At the DFT (r2SCAN) level, tetragonal LuScTi4Co6 (space group #139) shows a V/N of 14.4 Å^3/atom.
At the DFT (r2SCAN) level, monoclinic In4As2NP (space group #8) (+3% [001] uniaxial strain) shows an E(ε) − E(0) of 5.367 meV atom⁻¹ and a tension-positive uniaxial stress of 2.425 GPa.